DFT results

B3LYP run on trigonal Ba7PdTa16O48 (space group P31m) finished: calculated band-gap energy = 3.09 eV
HSE run on weberite Na2NiCrF7 finished: calculated band-gap energy = 5.46 eV
B3LYP run on rhombohedral La7YAg8O16 (space group R-3m) finished: calculated band-gap energy = 4.47 eV
r²SCAN run on hexagonal NdPdSn (space group P-62m) (remark: 4f levels left out) finished: calculated band-gap energy = 0.00 eV